DFT results

Formula	Symmetry	System	Theory	Remark	Result
AgAsO3	R-3	-	r2SCAN meta-GGA	-	density ρ 6.43 g/cm^3; E_compound − E_competing phases -19 meV/atom; E_coh 3.84 eV per atom
manganese gallium nitride	Pm-3m	-	r2SCAN meta-GGA	-	formation enthalpy -0.41 eV per atom
Sr2Pt7AlP3	I-4m2	-	r2SCAN meta-GGA	-	density ρ 12.22 g/cm^3; E_compound − E_competing phases 7 meV/atom; E_coh 5.36 eV per atom; density of states at the Fermi level 0.33 per eV per atom
Mg2SeS	P-4m2	(112) surface plane	r2SCAN meta-GGA	on (112), next to Mg and S	activation barrier Ea for H2(ads) dissociation calculated with the r2SCAN functional 1.31 eV; activation barrier Ea for dissociative adsorption of H2(g) calculated with the r2SCAN functional 1.169 eV; adsorption energy ΔE_ads of H2 dissociated into neighboring fragments, calculated with r2SCAN 1.14 eV; r2SCAN saddle-point energy for H2 dissociation 1.17 eV
Sc3Bi2Te	C2/m	(131) surface plane	r2SCAN meta-GGA	on (131), next to Sc	adsorption energy ΔE_ads of H2O dissociated into neighboring fragments, calculated with r2SCAN -0.98 eV
ErRh3Ge7	R-3c	-	r2SCAN meta-GGA	-	cell volume per atom 16.7 A^3/atom
CdIn2SiAs4	I-42m	V on In's site	the study of a defect (r2SCAN+rVV10, against HSE06's band edges)	-	mid-gap defect formation energy in the most favourable chemical-potential limit 1.10 eV
Ba5ScO6	C2/m	(131) surface plane	r2SCAN meta-GGA	on (131), next to Ba and O	activation barrier Ea for dissociative adsorption of H2(g) calculated with the r2SCAN functional 0.228 eV; adsorption energy ΔE_ads of H2 dissociated into neighboring fragments, calculated with r2SCAN 0.03 eV; r2SCAN saddle-point energy for H2 dissociation 0.23 eV
ZrSi2O6	C2/c	P at an interstitial site	r2SCAN, against HSE06's band edges	-	donor ionization energy 3.18 eV; acceptor level position above Ev 4.43 eV; deepest defect level measured from the nearest band edge 3.31 eV
ScPd2In2	P-3m1	-	r2SCAN meta-GGA	-	cell volume per atom 19.9 A^3/atom
orthorhombic zinc germanium nitride	Pna2_1	neutral Zn vacancy	r2SCAN with the RPA's correction	-	RPA-corrected zinc vacancy formation energy 6.10 eV
monoclinic germanium phosphide	-	Li at an interstitial site	the study of a defect (r2SCAN+rVV10, against HSE06's band edges)	-	mid-gap defect formation energy in the most favourable chemical-potential limit 0.61 eV; interstitial formation energy at mid-gap (elemental reference) -0.73 eV